First-principles data

Formula & System & Functional & Remark & r(Si-Cl) at the TS, bond formed [angstrom] & Si···Si separation in the transition state, a bond that is broken [angstrom] & Minimum possible magnitude of the TS imaginary frequency [cm^-1] \\
\hline
Si(100)-(2×1), with one Cl on each dimer atom & etch step (*Si)2(*SiCl)SiCl + Cl(g) → (*Si)(*SiCl)SiCl2 + *Si• (Cl• breaking the Si-Si back bond; biaxially strained by +2%), 1.23 nm² cell & r2SCAN+rVV10 & the saddle may be that of another motion & 3.74 & 2.38 & 33 \\